DFT results

Heusler InPd2Mn (pressure: 2.5 GPa) was studied in DFT (r2SCAN) (remark: without LO-TO splitting), where its highest optical phonon frequency at Γ equals 191 cm-1. Al5In3P6Sb2 (R3m) was studied in PET-MAD-S 1.6 (machine-learned potential) (remark: without LO-TO splitting), where its highest optical phonon frequency at Γ equals 459 cm-1. Within DFT (PBEsol), AlGa2Mn3 (Cmmm) (remark: without LO-TO splitting) is found to have a highest optical phonon frequency at Γ of 337 cm-1. Within hybrid DFT (HSE06), Zn3Ge (Pm-3m) (remark: without LO-TO splitting) is found to have a highest optical phonon frequency at Γ of 154 cm-1. wurtzite CdSe (P63mc) was studied in PET-OMat-S (machine-learned potential) (remark: without LO-TO splitting), where its highest optical phonon frequency at Γ equals 175 cm-1. Within DFT (PBEsol), ZrCoZn (Cmcm) (remark: without LO-TO splitting) is found to have a highest optical phonon frequency at Γ of 261 cm-1. Within DFT (r2SCAN), Hg2Tl2RbCsS4 (P2) (remark: without LO-TO splitting) is found to have a highest optical phonon frequency at Γ of 354 cm-1. Within rVV10, MoHf3Se5Te3 (P3m1) (remark: without LO-TO splitting) is found to have a highest optical phonon frequency at Γ of 227 cm-1. Within DFT (PBEsol), Ag2GeTe2Se (Cmc2_1) (remark: without LO-TO splitting) is found to have a highest optical phonon frequency at Γ of 232 cm-1. Within rVV10, W2SnS3Se3 (Cm) (-1.6% biaxial strain in the (001) plane) (remark: without LO-TO splitting) is found to have a highest optical phonon frequency at Γ of 352 cm-1. Within DFT (PBEsol), TiCu2As2 (P-3m1) (using the Cu2HfAs2 cell parameters) (remark: without LO-TO splitting) is found to have a highest optical phonon frequency at Γ of 211 cm-1. Pb2Sn3Si3 (P3m1) (+0.5% (10-10) biaxial strain) was studied in DFT (PBEsol) (remark: without LO-TO splitting), where its highest optical phonon frequency at Γ equals 312 cm-1.